DFT results

According to DD-PBE0 on HSE06 geometries, a defect pair of F on the O site and an O monovacancy in alpha-quartz silicon dioxide (charge 0, spin 1/2, about C1 symmetry, nucleus: F with 1 Si at 1.59 Å, part of the defect, 2.83 Å from the atom with the most spin) has an isotropic ¹⁹F hyperfine coupling a of 31.2 MHz, an axial ¹⁹F hyperfine coupling b (A∥ = a + 2b) of 6.30 MHz and a net spin on the atom (in its Voronoi cell) of 0.012 electrons.